Simulation summary

Formula	Symmetry	Case	Functional	Bader charge of O (ground state) [e]	Change in the Bader charge of O (from the perfect crystal) [e]
monoclinic ZrO2	P21/c	carbon substitutional on oxygen next to an yttrium substitutional on zirconium, charge -1, on the O site with 4 Zr at 2.15 to 2.27 Å, atom: O with 2 Zr at 2.01 to 2.11 Å and 1 Y at 2.22 Å, 2.2 Å from the defect	DFT (r2SCAN)	-1.31	-0.01